{"formula": "tetragonal MnMg4S5", "sg": "I-4, no. 82", "xc": "HSE", "calculated smallest direct band-gap energy Eg,dir [eV]": 4.05}
{"formula": "ScAgSn2", "sg": "P4/mmm", "xc": "r²SCAN, from the optical spectrum", "free-carrier plasma frequency ωp [eV]": 5.63}
{"formula": "Ca4Se3", "sg": "R-3m", "xc": "r²SCAN+rVV10", "formation energy from the elements [eV per atom]": -1.95}
{"formula": "orthorhombic Hg2Ni2Tm3", "sg": "Cmmm, no. 65", "xc": "r²SCAN+rVV10", "shear modulus G [GPa]": 40, "E-modulus [GPa]": 104}
{"formula": "orthorhombic LaCN2F", "sg": "Cmcm, no. 63", "xc": "Boltzmann equation in r²SCAN", "fraction of the phonon thermal conductivity carried by interband tunneling at 300 K (r2SCAN BTE) [%]": 10.52, "max-to-min anisotropy ratio of the phonon thermal conductivity at 300 K from r²SCAN BTE calculations": 1.19, "lattice thermal conductivity along the least conductive direction at 300 K (BTE, r2SCAN) [W/m·K]": 2.75, "mean phonon Γ/ω at 300 K (r2SCAN BTE) [%]": 3.29, "average lattice thermal conductivity at 300 K from the Boltzmann transport equation with r2SCAN [W/m·K]": 3.00}
{"formula": "tetragonal CdPr2O2", "sg": "I4/mmm, no. 139", "xc": "r²SCAN", "remark": "4f moments left out", "magnetic moment per atom [μB per atom]": 0.00}
{"formula": "tetragonal MgLi2GeTe4", "sg": "I-4, no. 82", "xc": "perturbation theory (r²SCAN)", "ε∞ used in AMSET": 6.1}
{"formula": "CoGa4Al", "sg": "I4/mcm", "xc": "r²SCAN", "B0 [GPa]": 101}
{"formula": "monoclinic SnMgAsP", "sg": "Cc, no. 9", "case": "temperature: 300", "xc": "r²SCAN", "lattice thermal conductivity along [001] at 300 K obtained by solving the BTE with r2SCAN force constants [W/m·K]": 14.97}
{"formula": "rhombohedral InGeSe", "sg": "R-3m, no. 166", "xc": "HSE06, with r²SCAN's spin-orbit correction", "calculated photodiode band gap [eV]": 0.73}
{"formula": "triclinic In3CdAsTe4", "sg": "P1, no. 1", "xc": "r²SCAN+rVV10", "formation energy from the elements [eV per atom]": -0.44}
{"formula": "SrTi5O11", "sg": "P21/c", "xc": "r²SCANh", "electronic contribution to the dielectric constant": 5.01, "frequency of the lowest-lying optic mode at the zone centre [cm^-1]": 69, "maximum phonon frequency ω_max at Γ (with NAC) [cm^-1]": 903}
{"formula": "cubic LaNa3O3", "sg": "Pm-3m, no. 221", "xc": "r²SCAN", "calculated density [g/cc]": 3.70, "decomposition energy ΔEd (compound minus competing phases) [meV atom⁻¹]": 28, "E_coh [eV per atom]": 4.45}
{"formula": "hexagonal CaP (calcium monophosphide)", "sg": "P-62m, no. 189", "xc": "r²SCAN", "formation energy from the elements [eV per atom]": -1.28}
{"formula": "hexagonal Sc3NaSe4", "sg": "P6_3/mmc, no. 194", "xc": "r²SCAN", "calculated density [g/cc]": 4.52, "decomposition energy ΔEd (compound minus competing phases) [meV atom⁻¹]": 24, "E_coh [eV per atom]": 4.72, "density of states at the Fermi level [per eV per atom]": 0.46}
{"formula": "Ti2PtGa", "sg": "P4/mmm", "case": "(111) surface", "xc": "r²SCAN", "vacuum work function [eV]": 4.48}